Computed values

compound; symmetry; method; result
ZnK2CsH5; I4/mcm; r2SCAN shifted to the HSE06 gap; "refractive index at 589 nm (across c) 1.74; refractive index at 589 nm (along c) 1.77"
NbKCsSeS2; P-1; r2SCAN+rVV10 shifted to the HSE06 gap; "refractive index at 589 nm (at 3° from a) 2.16; refractive index at 589 nm (at 42° from b) 2.34; refractive index at 589 nm (at 39° from c) 2.46"
ordered WTe0.5SeS0.5; P3m1; r2SCAN+rVV10 shifted to the HSE06 gap; "refractive index at 589 nm (across c) 4.62; refractive index at 589 nm (along c) 3.53"
ScAgP2O7; C2; r2SCAN shifted to the HSE06 gap; "refractive index at 589 nm (at 37° from c) 1.74; refractive index at 589 nm (at 48° from a) 1.76; refractive index at 589 nm (along b) 1.76"